{"formula": "amorphous InGaZnO4 of low density (4.75 g/cm³)", "case": "O atom (bonded to 1 Ga and 2 Zn; 2.66 Å from the defect) at an O vacancy holding two H (charge 0; as two H on metals; the missing O was bonded to 1 In and 3 Zn; nearest metals Zn at 1.9 Å, In at 2.0 Å, Zn at 2.1 Å, Zn at 2.9 Å and Zn at 3.1 Å)", "xc": "r²SCAN", "remark": "not checked against measurements; a learned potential made the glass; with the core hole its sign may differ", "O 1s BE shift (initial state only) vs. mean O BE of the defect-free film [eV]": -0.10, "O 1s binding energy shift in the initial-state approximation, relative to the same atom without the defect [eV]": 0.12}
{"formula": "layer of adsorbed CH₃ on silicon-terminated CoSi₂ (111)", "case": "1.12 nm² of surface per periodic cell", "xc": "RPBE//rev-vdW-DF2", "remark": "not checked against measurements; the surface itself rearranges; at best metastable in rev-vdW-DF2; a forced packing, past saturation; the thin slab's top layer has slid", "integral adsorption energy per adsorbate at 11.7 nm⁻² (negative if bound) [eV]": -1.00}
{"formula": "diffusion of the interstitial H along the Σ13 (510)[001] symmetric tilt grain boundary in rock-salt TiN", "xc": "RPBE", "remark": "not checked against measurements; a path might leave an antisite behind", "diffusion barrier along [15̄0] [eV]": 2.78, "excess migration barrier over bulk for the easiest direction [eV]": 0.82, "migration barrier in the easiest direction minus the bulk's, plus the segregation energy [eV]": -1.94}
{"formula": "acetic acid adsorbed on amorphous Si3N4 with 4.3 NH2 and 4.3 NH per nm²", "case": "coverage 0.86 × 10¹⁴ cm⁻², molecular state", "xc": "RPA@PBEsol//r²SCAN+rVV10", "remark": "not checked against measurements; one small patch, and a learned potential made the glass; the surface is metastable, as it has a lower form", "ΔE_ads (negative means binding) [eV]": -0.75}
{"formula": "normal-density SiO₂ continuous random network generated by bond switching", "case": "one Ne atom, most stable location in one simulation box, center-to-nearest-atom distance in undisturbed glass: 3.1 Å, shortest contact: Ne···O 3.10 Å", "xc": "PBE0-D3(BJ) on r²SCAN+rVV10 geometries", "remark": "not checked against measurements; the glass is a bond-switching model", "solution energy (relative to the free gas, negative if bound) [eV]": -0.10}
{"formula": "bare W(110)", "case": "reaction HfCp(NMe2)3 → C11H22HfN3* + H* (by C-H scission; HfCp(NMe2)3 = (cyclopentadienyl)tris(dimethylamido)hafnium) at a full inhibitor layer of methanethiol (bound by MeSH → CH3S* + ½ H2; 8.1 per nm²), 1.48 nm² cell, gas at 10 Pa", "xc": "transition-state theory on r²SCAN+rVV10", "remark": "not checked against measurements; a product has no bond to the surface, and might desorb; with estimated vibrations", "log10 of the net turnover frequency in s⁻¹ at 150 °C, neglecting competing reactions": -37.5, "log10 of the net turnover frequency in s⁻¹ at 250 °C, neglecting competing reactions": -31.7, "log10 of the net turnover frequency in s⁻¹ at 350 °C, neglecting competing reactions": -27.8}
{"formula": "amorphous In-Ga-Zn-O (In:Ga:Zn = 4:2:3)", "case": "O atom (bonded to 3 In and 1 Zn; 3.07 Å from the defect) at an O vacancy (charge 0; the missing O was bonded to 4 In; nearest metals In at 2.2 Å, In at 2.2 Å, In at 2.4 Å, In at 2.4 Å and In at 3.1 Å)", "xc": "r²SCAN", "remark": "such values missed their lab check; a learned potential made the glass", "NQCC C_Q for ¹⁷O [MHz]": 2.30, "electric field gradient asymmetry parameter": 0.73}
{"formula": "Si(111), with one H on each top Si atom", "case": "ordered monolayer of the alkene C13H26 (Si-H* + R-CH=CH2 → Si-CH2CH2R*, R = undecyl), 5.21 molecules per nm², 2 per cell", "xc": "rev-vdW-DF2", "remark": "this kind of calculation missed its lab check; such tilts were far too large", "mean tilt angle θ of the tails relative to the surface normal [degrees]": 39.5}